crystal  space group  theory  result
ordered RbNaSe1.5S1.5  Cm, monoclinic  DFT-PBE  ρ 3.106 g/cc; average nearest-neighbor distance 2.635 angstrom; lattice constant a 11.34 angstrom; unit-cell edge length b 7.322 angstrom; lattice parameter c 7.085 angstrom; β angle of the conventional unit cell 91.06 deg
wurtzite GaP  P63mc  DFT-PBE  lowest zone-centre optic mode frequency (negative when imaginary) 77.18 cm^-1